Calculated properties

B2GP-PLYP-D3(BJ)//ωB97X-D3(BJ) predicts that the gas-phase dissociative ionization e⁻ + GeCl3(NEt2) → GeCl2(NEt2) + Cl⁺ + 2 e⁻ (remark: not checked against measurements) has a thermodynamic threshold energy at 0 K of 16.63 eV.
r2SCAN-D4//ωB97X-D3(BJ) predicts that the gas-phase ion-pair formation e⁻ + Ir(Me-amd)(cod) → Ir(cod)⁺ + Me-amd⁻ + e⁻ (Me-amd: N,N'-dimethylacetamidinato, cod: 1,5-cyclooctadiene) (remark: not checked against measurements) has a thermodynamic threshold energy at 0 K of 8.92 eV.
PBE0-D3(BJ)//ωB97X-D3(BJ) predicts that the gas-phase dissociative ionization e⁻ + SiFBr → SiBr + F⁺ + 2 e⁻ (remark: not checked against measurements) has a thermodynamic threshold energy at 0 K of 23.48 eV.
r2SCAN-D4//ωB97X-D3(BJ) gives the gas-phase dissociative electron attachment e⁻ + InF3(CO) → InF2(CO)⁻ (as loosely held pieces) + F (remark: not checked against measurements) a thermodynamic threshold energy at 0 K of 1.55 eV.